Q: What does DFT-r2SCAN give for grossite CaAl$_{4}$O$_{7}$?
A: The magnetic moment is 0.00 μ_B/atom.

Task: estimate the rev-vdW-DF2 result for chalcopyrite LiInTe$_{2}$.
Answer: magnetic moment 0.00 μ_B/atom

Q: What does r2SCAN+rVV10 give for GaAlSe3 (space group R3m)?
A: The magnetic moment is 0.00 μ_B/atom.

Task: estimate the r2SCAN+rVV10 result for Ge3SiS8 (space group C2).
Answer: magnetic moment 0.00 μ_B/atom

Task: estimate the r2SCAN+rVV10 result for Ag2NbMo2Te6 (space group C2/m).
Answer: magnetic moment 0.00 μ_B/atom

Q: What does DFT-r2SCAN give for CuCd$_{2}$GaS$_{4}$ (space group Cm, monoclinic)?
A: The magnetic moment is 0.00 μ_B/atom.

Task: estimate the DFT-r2SCAN result for CuBe3Al2 (space group P63/mmc).
Answer: magnetic moment 0.00 μ_B/atom

Q: What does r2SCAN+rVV10 give for ordered Mg$_{0.25}$Zn$_{0.75}$Sb$_{2}$O$_{4}$ (space group C222, orthorhombic)?
A: The magnetic moment is 0.00 μ_B/atom.

Task: estimate the DFT-r2SCAN result for Sc8O5N (space group Pmmm).
Answer: magnetic moment 0.00 μ_B/atom

Task: estimate the r2SCAN+rVV10 result for CuAu$_{3}$Ga$_{3}$AlTe$_{8}$ (space group P2, monoclinic).
Answer: magnetic moment 0.00 μ_B/atom

Q: What does DFT-HSE06 give for BSb (space group F-43m)?
A: The magnetic moment is 0.00 μ_B/atom.

Task: estimate the r2SCAN+U result for WO$_{2}$ (space group P6$_{3}$/mmc, hexagonal).
Answer: magnetic moment 0.00 μ_B/atom

Q: What does DFT-r2SCAN give for KNbSi$_{2}$O$_{7}$ (space group P4bm, tetragonal)?
A: The magnetic moment is 0.00 μ_B/atom.

Task: estimate the DFT-r2SCAN result for ZrV$_{2}$O$_{7}$ (space group Pa$\bar{3}$, cubic).
Answer: magnetic moment 0.00 μ_B/atom

Task: estimate the DFT-r2SCAN result for LiCu$_{2}$Sn (space group P6$_{3}$/mmc, hexagonal).
Answer: magnetic moment 0.00 μ_B/atom

Q: What does r2SCAN+rVV10 give for BiSnTe$_{2}$ (space group R$\bar{3}$m, rhombohedral)?
A: The magnetic moment is 0.00 μ_B/atom.